Simulation summary

Formula	Space group	System	Method	Remark	Resistivity from phonons at 300 K (in the basal plane) [μΩ cm]	Resistivity from phonons at 300 K (along c) [μΩ cm]	Electron-phonon coupling constant λ	Electrons' mean free path at 300 K [nm]
Zr3Cu4Si2	P-62m	using the Zr3Cu4Ge2 cell parameters	PBEsol	doubtful	92.90	77.84	0.388	4.355
TaMoW3	I4mm	-	r²SCAN	-	4.221	4.988	0.149	30.43
Y2ZnAl3	P63/mmc	-	r²SCAN	-	44.59	23.94	0.493	4.508
Ta2NbB6	P6/mmm	-	r²SCAN	-	12.49	12.74	1.038	5.613
PtAgCu	I4mm	using the AuAgCu cell parameters	r²SCAN	-	4.115	5.482	0.193	22.66
PtAu3	P4/mmm	-	r²SCAN	-	4.402	4.043	0.252	25.10
Ta3ZrN4	P-6m2	on the lattice of Ta3NbN4	PBEsol	-	15.80	104.6	0.239	15.47
Nb5Mo3	P4/mmm	-	r²SCAN	-	6.659	9.852	0.373	10.06